First-principles data

According to DD-r²SCAN, titanium on the gallium site paired with a gallium-site vacancy in monoclinic gallium oxide (most stable geometry for each charge state) (remark: the spin is unsure; not checked against measurements) has a relaxation volume for q = +1, E$_F$ at the VBM of 0.2 Å3 and a trace of the relaxation volume tensor for q = +1, E$_F$ at the CBM of 7.4 Å3.
According to r2SCAN, interstitial Pd in theta-Al2O3 [C2/m] (in the lowest form on its migration path) (remark: a rival form or path lies close; not checked against measurements) has a relaxation volume for q = +2, E$_F$ at the VBM of 15.2 Å3 and a trace of the relaxation volume tensor for q = +2, E$_F$ at the CBM of 29.6 Å3.
At the r2SCAN level, C on O's site next to Nb on Hf's site in monoclinic HfO2 [P21/c] (in its lowest form at each charge) (remark: not checked against measurements) shows a relaxation volume for q = +2, E$_F$ at the VBM of 0.6 Å3 and a trace of the relaxation volume tensor for q = +2, E$_F$ at the CBM of 2.4 Å3.